First-principles data

Formula, Space group, Case, Method, Remark, Result
gas-phase dissociative ionization e⁻ + LaCl2(OiPr) → LaCl(OiPr) + Cl⁺ + 2 e⁻, -, -, B2GP-PLYP-D3(BJ)//ωB97X-D3(BJ), not checked against measurements, thermochemical onset at 0 K 18.11 eV
isolated Li⁰–As⁰ atom pair, -, "head-on impact, CM-frame energies, lowest electronic state obtained", scalar-relativistic MP2, not checked against measurements, minimum approach distance at an energy of 1 eV 1.713 angstrom; minimum approach distance at an energy of 3 eV 1.538 angstrom; minimum approach distance at an energy of 10 eV 1.213 angstrom; minimum approach distance at an energy of 30 eV 0.916 angstrom; minimum approach distance at an energy of 100 eV 0.659 angstrom; minimum approach distance at an energy of 300 eV 0.4581 angstrom
wurtzite AlN with 8.33% Mg and 8.33% Ti on the cation sublattice, -, "film orientation (0001), -3% biaxial strain, Al40Mg4Ti4N48 simulation cell, one quasi-random structure", DFT-r2SCAN, the same calculation in r2SCAN+rVV10 missed its lab check, kt2 (electromechanical coupling) 3.5 %
HfF4(s), C2/c, etch reaction HfF4(s) + 4 Hacac(g) → Hf(acac)4(g) + 4 HF(g), RPBE//r2SCAN+rVV10, only r2SCAN+rVV10 has a lab check's verdict, overall reaction energy per atom removed 2.37 eV